Computed values

| formula | case | method | remark | result |
|---|---|---|---|---|
| short-circuited Pt/o-Hf0.5Zr0.5O2/Pt heterostructure (polar Pca2_1 phase, all layers (111)-oriented) | 6 cation planes thick, ordered alloy, fcc Pt strained to fit the film, abrupt single-domain model, polarization counted from cubic fluorite, polarized from bottom to top, with one O vacancy just above cation plane 4 from the bottom (by its place in the cubic fluorite), on a site that is threefold in the bulk, one per 45 Å², neutral cell | r2SCAN+rVV10 | not checked against measurements; an electrode reconstructed; the defect may be spread over several sites | number of electrons donated by the defect to the bottom electrode's own atoms (Bader analysis) 0.78; electrons transferred from defect to top-electrode atoms (Bader) 0.16 |
| shorted FeCAP made of (001)-oriented Pca21 Hf0.5Zr0.5O2 and Nb(110) electrodes | 8 cation planes thick, ordered alloy, bcc Nb strained to fit the film, abrupt single-domain model, polarization counted from cubic fluorite, polarized from bottom to top, with one O moved from the film's outermost layer into the electrode at the top interface, one per 79 Å², neutral cell | r2SCAN+rVV10 | not checked against measurements | number of electrons donated by the defect to the bottom electrode's own atoms (Bader analysis) -0.04; electrons transferred from defect to top-electrode atoms (Bader) -0.48; q_Bader of the moved O -1.37 e; depth of the relocated O measured from the electrode's first metal plane into the electrode 1.04 Å |